Computed values

Within DFT (PBEsol), a tetragonal Ni<sub>3</sub>WZn<sub>2</sub>(110) slab [P4/mmm] (11.3 Å film) is found to have a work function of 4.65 eV. Within hybrid DFT (HSE06), an orthorhombic ScSeTe(010) slab [Cmcm] (21.7 Å film) is found to have a work function of 6.56 eV. a hexagonal C<sub>2</sub>GaGeHf<sub>4</sub>(11-20) slab [P-6m2] (4.9 Å film) was studied in HISS, where its work function equals 3.38 eV. A (001)-cut slab of In<sub>2</sub>Ni<sub>2</sub>Sr (about 10 Å thick (on the ordered crystal's own axes)) was studied in DFT (r2SCAN), where its work function equals 4.07 eV. a tetragonal AgTi<sub>2</sub>(100) slab [I4/mmm] (4.4 Å film) was studied in DFT (PBEsol), where its work function equals 3.82 eV. a cubic CuInNbRh(110) slab [F-43m] (4.4 Å film) was studied in BLYP, where its work function equals 3.79 eV. an orthorhombic Hf<sub>3</sub>In<sub>2</sub>PdPt<sub>2</sub>Zn(010) slab [Amm2] (6.4 Å film) was studied in DFT (r2SCAN), where its work function equals 4.32 eV. a hexagonal SrZn<sub>2</sub>(10-11) slab [P6/mmm] (14.2 Å film) was studied in MVS, where its work function equals 2.58 eV. Within DFT (r2SCAN), a monoclinic Ag<sub>4</sub>SbSe<sub>4</sub>(110) slab [C2/m] (11.0 Å film) is found to have a work function of 5.53 eV. Within DFT (PBEsol), a monoclinic Mo<sub>7</sub>V<sub>5</sub>(100) slab [C2/m] (12.9 Å film) is found to have a work function of 4.66 eV. Within hybrid DFT (HSE06), a monoclinic CuIn<sub>3</sub>(110) slab [P2<sub>1</sub>/m] (3.5 Å film) is found to have a work function of 4.01 eV. Within DFT (PBEsol), the (10-11) surface of Rh2ZnSn4 [R-3m] (7.4 Å film) is found to have a work function of 4.37 eV. Within hybrid DFT (HSE06), a monoclinic CuIr(010) slab [C2/m] (8.0 Å film) is found to have a work function of 4.61 eV. a tetragonal AgCl<sub>6</sub>CuTl<sub>2</sub>(100) slab [I4/mmm] (13.7 Å film) was studied in DFT (PBEsol), where its work function equals 6.30 eV. Within DFT (r2SCAN), a rhombohedral AlCu<sub>4</sub>Pt<sub>3</sub>(11-20) slab [R3m] (4.1 Å film) is found to have a work function of 4.80 eV. Within r2SCAN+rVV10, an orthorhombic PtY<sub>3</sub>(001) slab [Pnma] (9.7 Å film) is found to have a work function of 3.45 eV. Within DFT (r2SCAN), the (11-20) surface of HfZrPd4In2 [P-6m2] (11.2 Å film) is found to have a work function of 4.37 eV. a monoclinic Cu<sub>3</sub>PtZn(001) slab [C2/m] (16.5 Å film) was studied in vdW-DF-C09, where its work function equals 3.98 eV. Within v2-sregTM, a cubic InTi<sub>3</sub>(110) slab [Fm-3m] (6.9 Å film) (remark: doubtful: the cell's symmetry or starting geometry may have kept it from a lower structure) is found to have a work function of 4.39 eV. Within DFT (r2SCAN), the (001) surface of Pt8In [I4/mmm] (3.9 Å film) is found to have a work function of 5.51 eV. a rhombohedral CoCu<sub>5</sub>Sn<sub>6</sub>(11-20) slab [R-3] (10.6 Å film) was studied in DFT-LDA, where its work function equals 4.62 eV. Within EV93, the (001) surface of Y2Pt6Al [C2/m] (18.0 Å film) is found to have a work function of 4.02 eV. Within DFT (r2SCAN), the (001) surface of Mg5Pd6Sn [P2/m] (13.2 Å film) is found to have a work function of 4.17 eV. Within r2SCAN+SOC, the (010) surface of WSi2C3 [Imm2] (4.8 Å film) is found to have a work function of 5.43 eV. a trigonal AlCu<sub>2</sub>(10-10) slab [P-3m1] (3.6 Å film) was studied in DFT-LDA, where its work function equals 4.11 eV. Within DFT (PBEsol), a L21 AlFe<sub>2</sub>Ti(110) slab (6.1 Å film) is found to have a work function of 4.73 eV. Within r2SCAN+rVV10, the (111) surface of Y2Ni6B [Fm-3m] (8.9 Å film) is found to have a work function of 3.71 eV. Within DFT-LDA, a tetragonal AlCuNi<sub>2</sub>(100) slab [I4/mmm] (5.6 Å film) is found to have a work function of 4.92 eV. The (100) surface of Sr2CoPtO6 [I4/m] (5.2 Å film) was studied in DFT-LDA, where its work function equals 5.31 eV. Within r2SCAN+SOC, a monoclinic AsSc<sub>5</sub>Te<sub>5</sub>(100) slab [C2/m] (6.0 Å film) is found to have a work function of 4.02 eV. a tetragonal Ag<sub>2</sub>Ca<sub>3</sub>(100) slab [P4/mbm] (12.0 Å film) was studied in DFT (PBEsol), where its work function equals 2.98 eV. Within WC, a tetragonal IrW(110) slab [P4/mmm] (5.8 Å film) is found to have a work function of 4.90 eV.